According to r2SCAN+U, LuCuO3 (space group Pnma) has a share of the heat-carrying phonons' scattering that is by four-phonon collisions at 300 K by the Boltzmann equation in r2SCAN+U of 5.3 %.
According to r2SCAN+U, MgFeVMo3O14 (space group P1) (temperature: 300, grain: 50) has a share of the heat-carrying phonons' scattering that is by four-phonon collisions at 300 K by the Boltzmann equation in r2SCAN+U of 39.5 %, a free path beyond which half of the heat is carried at 300 K by the Boltzmann equation in r2SCAN+U of 1.0 nm and a share of the lattice thermal conductivity in r2SCAN+U at 300 K that is left in grains of 50 nm of 96 %.
According to r2SCAN+U+rVV10, TiCl2F (space group Immm) has a share of the heat-carrying phonons' scattering that is by four-phonon collisions at 300 K by the Boltzmann equation in r2SCAN+U of 16.3 % and a free path beyond which half of the heat is carried at 300 K by the Boltzmann equation in r2SCAN+U of 12.0 nm.
At the r2SCAN+U+rVV10 level, FeIrBr6 (space group P-31c) shows a share of the heat-carrying phonons' scattering that is by four-phonon collisions at 300 K by the Boltzmann equation in r2SCAN+U of 7.3 % and a free path beyond which half of the heat is carried at 300 K by the Boltzmann equation in r2SCAN+U of 29.0 nm.
According to r2SCAN+U, GaSbO4 (space group Cmmm) has a share of the heat-carrying phonons' scattering that is by four-phonon collisions at 300 K by the Boltzmann equation in r2SCAN+U of 4.0 %.
According to r2SCAN+U, Gd3CuO6 (space group P-1) (temperature: 300) has a share of the heat-carrying phonons' scattering that is by four-phonon collisions at 300 K by the Boltzmann equation in r2SCAN+U of 14.0 % and a free path beyond which half of the heat is carried at 300 K by the Boltzmann equation in r2SCAN+U of 20.5 nm.
At the r2SCAN+U level, CaCrF5 (space group C2/c) (temperature: 300) shows a share of the heat-carrying phonons' scattering that is by four-phonon collisions at 300 K by the Boltzmann equation in r2SCAN+U of 30.6 % and a free path beyond which half of the heat is carried at 300 K by the Boltzmann equation in r2SCAN+U of 3.0 nm.
According to r2SCAN+U, In3VO6 (space group R3) (temperature: 300) has a share of the heat-carrying phonons' scattering that is by four-phonon collisions at 300 K by the Boltzmann equation in r2SCAN+U of 3.0 %, a free path beyond which half of the heat is carried at 300 K by the Boltzmann equation in r2SCAN+U of 45.1 nm and a rise in the lattice thermal conductivity in r2SCAN+U at 300 K with one isotope of each element of 0.06 %.
At the r2SCAN+U level, Na2Ni3O5 (space group P-1) (temperature: 300) shows a share of the heat-carrying phonons' scattering that is by four-phonon collisions at 300 K by the Boltzmann equation in r2SCAN+U of 7.8 % and a free path beyond which half of the heat is carried at 300 K by the Boltzmann equation in r2SCAN+U of 27.0 nm.
According to r2SCAN+U, MgRh2Ge2O8 (space group Imm2) has a share of the heat-carrying phonons' scattering that is by four-phonon collisions at 300 K by the Boltzmann equation in r2SCAN+U of 2.2 %.
According to r2SCAN+U, TiV2O4 (space group Cmmm) (temperature: 300) has a share of the heat-carrying phonons' scattering that is by four-phonon collisions at 300 K by the Boltzmann equation in r2SCAN+U of 12.8 % and a free path beyond which half of the heat is carried at 300 K by the Boltzmann equation in r2SCAN+U of 21.5 nm.
At the r2SCAN+U+rVV10 level, Ga2VO4 (space group Imma) shows a share of the heat-carrying phonons' scattering that is by four-phonon collisions at 300 K by the Boltzmann equation in r2SCAN+U of 3.0 % and a free path beyond which half of the heat is carried at 300 K by the Boltzmann equation in r2SCAN+U of 119.6 nm.
At the r2SCAN+U level, RbCu5V3O13 (space group P-1) (temperature: 300) shows a share of the heat-carrying phonons' scattering that is by four-phonon collisions at 300 K by the Boltzmann equation in r2SCAN+U of 14.1 % and a free path beyond which half of the heat is carried at 300 K by the Boltzmann equation in r2SCAN+U of 19.5 nm.
According to r2SCAN+U, delafossite copper(I) gallium oxide (space group R-3m) has a share of the heat-carrying phonons' scattering that is by four-phonon collisions at 300 K by the Boltzmann equation in r2SCAN+U of 15.8 %.
According to r2SCAN+U, MgNi2F6 (space group P42/mnm) (temperature: 300, grain: 20) has a share of the heat-carrying phonons' scattering that is by four-phonon collisions at 300 K by the Boltzmann equation in r2SCAN+U of 7.3 % and a free path beyond which half of the heat is carried at 300 K by the Boltzmann equation in r2SCAN+U of 29.4 nm.
At the r2SCAN+U level, MnZrO3 (space group R-3) (temperature: 300) shows a share of the heat-carrying phonons' scattering that is by four-phonon collisions at 300 K by the Boltzmann equation in r2SCAN+U of 8.0 % and a free path beyond which half of the heat is carried at 300 K by the Boltzmann equation in r2SCAN+U of 54.0 nm.
According to r2SCAN+U, CaFe3O5 (space group Cmcm) (temperature: 300) has a share of the heat-carrying phonons' scattering that is by four-phonon collisions at 300 K by the Boltzmann equation in r2SCAN+U of 8.4 % and a free path beyond which half of the heat is carried at 300 K by the Boltzmann equation in r2SCAN+U of 22.6 nm.
According to r2SCAN+U, Li4Mn3O8 (space group C2/m) (temperature: 300) has a share of the heat-carrying phonons' scattering that is by four-phonon collisions at 300 K by the Boltzmann equation in r2SCAN+U of 19.0 % and a free path beyond which half of the heat is carried at 300 K by the Boltzmann equation in r2SCAN+U of 15.2 nm.
At the r2SCAN+U+rVV10 level, Ca2VCl6 (space group C2/m) shows a share of the heat-carrying phonons' scattering that is by four-phonon collisions at 300 K by the Boltzmann equation in r2SCAN+U of 16.0 % and a free path beyond which half of the heat is carried at 300 K by the Boltzmann equation in r2SCAN+U of 14.1 nm.
According to r2SCAN+U, AlCrW2O8 (space group Cm) (temperature: 300) has a share of the heat-carrying phonons' scattering that is by four-phonon collisions at 300 K by the Boltzmann equation in r2SCAN+U of 3.4 % and a free path beyond which half of the heat is carried at 300 K by the Boltzmann equation in r2SCAN+U of 63.0 nm.
At the r2SCAN+U+rVV10 level, MnVO4 (space group Cmcm) (temperature: 300, grain: 50) shows a share of the heat-carrying phonons' scattering that is by four-phonon collisions at 300 K by the Boltzmann equation in r2SCAN+U of 3.7 %, a free path beyond which half of the heat is carried at 300 K by the Boltzmann equation in r2SCAN+U of 18.1 nm and a share of the lattice thermal conductivity in r2SCAN+U with dispersion forces at 300 K that is left in grains of 50 nm of 66.0 %.
At the r2SCAN+U+rVV10 level, CuMnCl3 (space group C2/m) (temperature: 300) shows a share of the heat-carrying phonons' scattering that is by four-phonon collisions at 300 K by the Boltzmann equation in r2SCAN+U of 19.3 % and a free path beyond which half of the heat is carried at 300 K by the Boltzmann equation in r2SCAN+U of 28.7 nm.
According to r2SCAN+U, antipovite (Cu5O2(PO4)2) (temperature: 300) has a share of the heat-carrying phonons' scattering that is by four-phonon collisions at 300 K by the Boltzmann equation in r2SCAN+U of 27.0 % and a free path beyond which half of the heat is carried at 300 K by the Boltzmann equation in r2SCAN+U of 3.2 nm.